Calculations on the aqueous cleavage of the Si-Sb bond of SiF3-SbH2 (a cluster model of antimony-doped silicon) by F⁻ (3 further explicit waters, etchant at 1 mol/L, an alternative to the lowest path found, associative path) with ωB97M-V/C-PCM//B3LYP-D4 (remark: this method missed its lab check; rough, as a constrained structure stands in for a saddle) yield an activation free energy at 25 °C (largest rise from the reactants or any earlier minimum) of 43.0 kJ mol⁻¹. Calculations on the [Ce(CO3)(H2O)7]⁺ cation in water (capped square antiprismatic, doublet, ligand bound by 2 O; ligand, in any protonation state: carbonate) with ωB97M-V/SMD//B3LYP-D4 with no outer waters yield a HOMO eigenvalue of -8.591 eV, a LUMO energy (may be a diffuse state) of 0.295 eV, a solvation energy ΔE_solv in implicit solvent of -572.5 kJ mol⁻¹ and a μ about the COM of 25.17 D. Calculations on a Hf atom (bonded to 4 Cl, and to O and N of the surface) of intact adsorbed HfCl4 on aminated monoclinic HfO2(001), with 3.8 bridging NH2 and 3.8 bridging OH per nm² (coverage 0.95 per nm²) with r²SCAN+rVV10 (remark: the surface is metastable, as it has a lower form) yield a shortest Hf–Cl bond length of 2.35 angstrom, a distance from Hf to its farthest bonded Cl neighbor of 2.48 angstrom, an adsorbate–surface Hf–O bond length of 2.05 angstrom, an adsorbate–surface Hf–N bond length of 2.59 angstrom and a Δz above the uppermost heavy atom of the adsorbate-free surface of 1.6 angstrom. With r²SCAN, we obtain for antipolar orthorhombic (Pbca) HfO2 co-doped with 3.12 cat.% Al and 3.12 cat.% V (fully relaxed, single Hf30AlVO64 SQS) (remark: not checked against measurements) a minimum pseudocubic lattice parameter of 4.988 angstrom, an intermediate pseudocubic lattice parameter of 5.047 angstrom and a pseudocubic long-axis length of 5.203 angstrom.